Simulation summary

[AM05] TiAl2O5 (#36), Si-for-Al substitution (site 1 of 2), on 1 of 12 sublattice sites (remark: doubtful: it includes the strain energy of another functional's geometry): energy of substitution = 2.01 eV
[r2SCAN] TiMoC (I41md), W substituting for Mo, 1 in 10: energy of substitution = 0.12 eV